Computed values

* IrB2 (space group Pmmn), (100) surface, 7.8 Å film: r²SCAN average DOS within approximately ±0.2 eV of the Fermi level 0.219 states/eV per atom
* Ru2MoTi3(101) slab (space group P4/mmm, no. 123), 11.6 Å thick film: BLYP average DOS within approximately ±0.2 eV of the Fermi level 0.678 states/eV per atom
* Ag2LaMg(10-10) slab (space group P6_3/mmc, no. 194), 8.3 Å thick film: WC average DOS within approximately ±0.2 eV of the Fermi level 0.808 states/eV per atom
* Ni2PdTi2(100) slab (space group P4/mbm, no. 127), 6.7 Å thick film: r²SCAN average DOS within approximately ±0.2 eV of the Fermi level 0.907 states/eV per atom
* Ti5Se4(101) slab (space group I4/m, no. 87), 9.7 Å thick film: HSE06 average DOS within approximately ±0.2 eV of the Fermi level 0.487 states/eV per atom
* BiIn4(010) slab (space group C2/m, no. 12), 7.0 Å thick film: rMS-RPBEl average DOS within approximately ±0.2 eV of the Fermi level 0.450 states/eV per atom
* GeSi6C(11-20) slab (space group R3m, no. 160), 9.2 Å thick film: LDA average DOS within approximately ±0.2 eV of the Fermi level 0.280 states/eV per atom
* Au3Sc4Ge(10-10) slab (space group R-3m, no. 166), 5.5 Å thick film: PBEsol average DOS within approximately ±0.2 eV of the Fermi level 0.749 states/eV per atom